DFT results

According to r2SCAN, the (0001) face of Te-I (11.9-Å-thick slab) (remark: doubtful: it includes the strain energy of another functional's geometry) has a surface energy σ of 0.27 J m-2.
At the PBEsol level, the (110) face of tetrataenite (FeNi) (5.2-Å-thick slab) shows a surface energy σ of 2.77 J m-2.
According to PBE, ordered Sn₀.₁₂₅Si₀.₃₇₅Ge₀.₅ (space group Amm2) has a volume of 19.1 A^3/atom.
According to HSEsol, Cu_Zn (site 2 of 2) in MgZn₂O₃ (space group R3) (substitution level 1/8) has a calculated highest occupied to lowest unoccupied eigenvalue gap of 2.787 eV, a total magnetic moment per cell of 1 μ_B and a maximum local spin moment of 0.776 μ_B.
According to PBEsol, the (11-20) surface of ZrWC2 (space group P-6m2) (7.6 Å film) has a mean density of states in a window of roughly ±0.2 eV centred on EF of 0.516 states/eV per atom.
According to PBE+D3(BJ), a sheet of HfTaS2Se2 (space group P2/m) (1 layer) has a work function of 4.94 eV.
At the PBEsol level, In_Bi× in a sheet of BiInSe₃ (supercell size: 35 atoms) (remark: doubtful) shows an E_vac − E_CBM of 4.67 eV.
According to r2SCAN, a 2D sheet of PtS₂ (space group P3̄m1) (3-layer) has an E_vac − E_VBM of 5.61 eV.